Within binary-encounter-Bethe (BEB) theory on G0W0 levels//ωB97X-D3(BJ), gaseous ZnMe(SMe) (name: (methanethiolato)(methyl)zinc) (remark: not checked against measurements) is found to have a total electron-impact ionization cross section at 10 eV of 0.297 Å², a total electron-impact ionization cross section at 12 eV of 1.12 Å², a total electron-impact ionization cross section at 15 eV of 2.70 Å², a total electron-impact ionization cross section at 20 eV of 5.72 Å², a total electron-impact ionization cross section at 30 eV of 9.89 Å² and a total electron-impact ionization cross section at 50 eV of 13.0 Å².
Within r2SCAN on HSE06 geometries, substitutional vanadium on the B site in BN in F-43m, no. 216 (charge 0, spin 1, about Td symmetry, nucleus: B with 4 N at 1.55 to 1.57 Å, 4.44 Å from the atom with the most spin, mean of 12 alike) (remark: in a test radical the isotropic part was over 25% off the all-electron value) is found to have an isotropic ¹¹B hyperfine coupling a of 0.16 MHz and an axial ¹¹B hyperfine coupling b (A∥ = a + 2b) of 0.27 MHz.
Within r2SCAN+rVV10, the etch step COF2(g) → COF (on 1 Al and 1 O) + F (on 1 Al), with the surface's O-Al parted (COF2 breaking its C-F bond) on unterminated a-Al<sub>2</sub>O<sub>3</sub> slab (1.11 nm² slab model) (remark: one patch of a glass that a learned potential made; the saddle covers only a later part of the step) is found to have a change in the cell's outward dipole (at the transition state, from the surface before the step) of -0.12 e Å.
Within DFT-r2SCAN, the N<sub>O</sub>–Vac<sub>In</sub> pair in cubic In<sub>2</sub>O<sub>3</sub> (In site, CN = 6 (O), d<sub>avg</sub> = 2.19 Å, M = 0 μB (q = +2), 1 μB (q = +1)) (remark: it has rearranged away from the named sites; one charge is never the lowest (negative U); this method missed its lab check) is found to have a transition level above valence band (+2/+1) of 1.53 eV and a transition level below conduction band (+2/+1) of 0.13 eV.
Within r2SCAN+rVV10, trisilylamine adsorbed on β-Si3N4(0001) with 6.0 OH and 6.0 NH per nm² (not dissociated, surface concentration 0.67E14 cm-2) (remark: the surface is metastable, as it has a lower form) is found to have a net Bader charge on the adsorbate of 0.03 e and a vacuum level shift on adsorption of -0.08 eV.
Within DFT-r2SCAN, a Ga atom (neighbours O at 1.80, 1.80 and 1.81 Å; H at 1.67 Å; nearest metal Ga at 3.05 Å; 1.67 Å from the defect) at an O vacancy holding two H (charge 0; as two H on metals; the missing O was bonded to 2 Ga and 1 Zn; nearest metals Ga at 1.8 Å, Ga at 1.9 Å, Zn at 2.5 Å, Ga at 2.6 Å and Zn at 3.2 Å) in a-InGaZnO (In:Ga:Zn = 1:3:6) (remark: such values missed their lab check; a learned potential made the glass) is found to have a quadrupole coupling C_Q of ⁷¹Ga of 15.8 MHz and a field-gradient asymmetry η of 0.48.
Re on Ga's site in β-Ga2O3 in C2/m (on the Ga site with 6 O neighbours at a mean 2.00 Å, net spin 0 μB at charge +4 and 1 μB at charge +3, in a metastable form at charge +4) was studied in DFT-HSE06 (remark: the host also self-traps holes; such energies were too low in their lab check), where its vertical photoionization energy (hole release from charge +4) equals 1.59 eV.
A Zn atom (bonded to 4 O; 3.70 Å from the defect) at interstitial H (charge -1; as a hydroxyl; nearest metals Zn at 2.4 Å, Zn at 2.4 Å, In at 2.6 Å, In at 2.7 Å and Ga at 3.1 Å) in a-InGaZnO (In:Ga:Zn = 5:1:6) was studied in DFT-r2SCAN (remark: not checked against measurements; a learned potential made the glass; it may ionize in a larger cell; metals trap two of the electrons, and in HSE06 such forms are almost never as stable as charge +1; without the cell's charged background, about 0.2 eV higher per unit of positive charge; with the core hole its sign may differ), where its initial-state Zn 1s binding-energy shift (relative to its element's mean in the defect-free film) equals -0.42 eV and its initial-state Zn 1s binding-energy shift (relative to the same atom without the defect) equals 0.06 eV.
An ordered monolayer of the amine C4H11N (R-NH2 → RNH2*, R = butyl) on clean Ni(111) single-crystal surface (areal density 4.81 nm⁻², 1-molecule supercell) was studied in rev-vdW-DF2 (remark: this kind of calculation missed its lab check; such changes were mostly too negative), where its change in work function on coating equals -3.15 eV.
Within r2SCAN+rVV10 on r2SCAN geometries, an extra Mo atom in amorphous Y2Si2O7 (charge +2, mean over cells) (remark: not checked against measurements; a learned potential made the glass; a lower path may be missing) is found to have a barrier to migrate 10 Å from its lowest site of 3.41 eV.
tin-doped γ-InSe, R3m, with Sn substituting for 2% of the In atoms (3.4×10²⁰ /cm³) (bulk layered crystal, periodic array of neutral dopants, site beside 3 Se and 1 In (in its layer's upper half, along z), at the undoped r2SCAN+rVV10 lattice, site symmetry m, no spin-orbit coupling) was studied in r2SCAN on r2SCAN+rVV10 geometries (remark: not checked against measurements; another form is close in energy, and other methods may prefer it; its carriers are neither clearly free nor bound), where its computed mean energy of the majority-spin impurity band in the gap (above the valence band edge) equals 0.76 eV, its computed bottom of the majority-spin impurity band in the gap (above the valence band edge) equals 0.57 eV, its computed top of the majority-spin impurity band in the gap (above the valence band edge) equals 0.79 eV, its filling of the majority-spin impurity band in the gap equals 100 %, its share on Sn of the majority-spin impurity band in the gap equals 19 % and its share on Sn's neighbors of the majority-spin impurity band in the gap equals 47 %.
the reaction H2* + Cl* → HCl* + H* on Si-terminated tetragonal MoSi2(112) precovered with 8.1 Cl per nm² (1.24 nm² cell) was studied in optB88-vdW//rev-vdW-DF2 (remark: the same calculation in rev-vdW-DF2 missed its lab check on clean surfaces' barriers; the layer has a lower arrangement that the search missed; the surface itself rearranges; the layer rearranges into a lower form than its reference; may include a further rebuilding of the surface), where its energy of the transition state less that on the clean surface, both relative to the gas equals 1.35 eV.